First-principles data

optB88-vdW//r²SCAN+rVV10 run on clean Cu(111), reaction RuO4 → RuO3* + O* at a full inhibitor layer of 1-octanethiol (bound by OctSH → C8H17S* + ½ H2; 6.1 per nm²), less one molecule per cell,, A = 1.48 nm² per cell (remark: not checked against measurements) finished: ΔE, separated reactants → adsorbed products = -2.00 eV
rev-vdW-DF2//r²SCAN+rVV10 run on clean Ru(101̄0), reaction Hf(NMe2)4 → C8H23HfN4* + H* (by C-H scission; Hf(NMe2)4 = tetrakis(dimethylamido)hafnium), A = 0.92 nm² per cell (remark: not checked against measurements; its electronic state is in doubt; r2SCAN+rVV10's magnetism here may be an artefact) finished: ΔE, separated reactants → adsorbed products = -4.55 eV